Calculated properties

According to r²SCAN+rVV10, PdPtGe2Se2 in P2_1 has a formation energy from the elements of -0.5 eV/atom.
According to r²SCAN+rVV10, InGaSeS in P-6m2 has a mass density of 4.81 g/cm³, a formation energy with respect to competing phases of 34 meV per atom and an energy of cohesion of 3.54 eV/atom.
According to DFT-r2SCAN, Na3Lu2(PO4)3 in C2/c has a static relative permittivity of 8.
At the DFT-r2SCAN level, LaRuPO in P4/nmm shows a total magnetic moment per atom of 0.0 μ_B/atom.